Calculated properties

Task: estimate the HSE result for Cu3O3Y (P2/c, monoclinic).
Answer: net magnetic moment μ 0.00 μB per atom

Q: What does r²SCAN give for LaNa14O20Si4Tc (I-4, tetragonal)?
A: The crystallographic density D_x is 3.16 g/cm3, the signed distance to the hull of all other phases (positive above) is 40 meV/atom and the atomization energy per atom is 4.84 eV atom⁻¹.

Task: estimate the r²SCAN result for AlInN4Zn3 (Pna21, orthorhombic).
Answer: net magnetic moment μ 0.00 μB per atom

Task: estimate the r2SCAN+rVV10 result for AsAuMg (Pnma, orthorhombic).
Answer: crystallographic density D_x 8.64 g/cm3, signed distance to the hull of all other phases (positive above) 140 meV/atom, atomization energy per atom 3.23 eV atom⁻¹ and D(E_F) 0.02 per eV per atom

Task: estimate the r²SCAN result for Cu25Mn6Ni5 (P4/mmm, tetragonal).
Answer: calculated bandgap 0.00 eV

Q: What does r²SCAN give for MoO6SiSr (Pc, monoclinic)?
A: The formation energy is -2.72 eV atom⁻¹.

Q: What does r²SCAN give for BiLi5O (P212121, orthorhombic)?
A: The calculated minimum direct band gap is 1.69 eV.

Q: What does r2SCAN+rVV10 give for Co2GeTe5 (Pnma, orthorhombic)?
A: The formation energy is -0.17 eV atom⁻¹.